[r2SCAN meta-GGA] Pb3SnTi2O9 (Cmmm) (remark: doubtful): effective mass of electrons = 1.27 m_0
[r2SCAN meta-GGA] AlSb (F-43m), +2% biaxial strain in the (001) plane (remark: doubtful: the result may have an error that comes from the set-up or the analysis): effective mass of electrons = 0.31 m_0; vs lab value: unstrained AlSb (zincblende, F-43m): electron mass = 0.39 m_e (X minimum)
[r2SCAN+D3(BJ)] 2H-CuGaO2 (P63/mmc), +1% biaxial strain in the (0001) plane: effective mass of electrons = 0.49 m_0
[PBEsol+D3(BJ)] CsCl-type cesium iodide: effective mass of electrons = 0.46 m_0; vs lab value: electron mass = 0.96 m_e (CsCl type, polaron mass)
[mBJ] SrPbTi2O6 (I4mm) (remark: doubtful): effective mass of electrons = 0.88 m_0
[DFT (PBEsol)] SnGeTiSiO8 (I-4m2), at a pressure of 10 GPa: effective mass of electrons = 0.48 m_0
[PBE+D3(BJ)] InGa2AlSe4 (P3m1), -2% biaxial strain in the (0001) plane (remark: doubtful): effective mass of electrons = 0.51 m_0
[DFT-LDA] Cd3Mg4S4Se3 (R3m), +2.4% isotropic strain within the (11-20) plane: effective mass of electrons = 0.16 m_0
[PBE+D3] Al2AsSb (P-4m2): effective mass of electrons = 0.13 m_0
[rVV10] 2H-tungsten diselenide: effective mass of electrons = 0.51 m_0
[WC] Cs4PtPdC4 (P-3m1): effective mass of electrons = 0.39 m_0
[DFT (PBEsol)] In2Ga4Se3S3, 2D slab, εxx = +6%, other strain components zero, x ∥ shortest lattice vector: effective mass of electrons = 0.19 m_0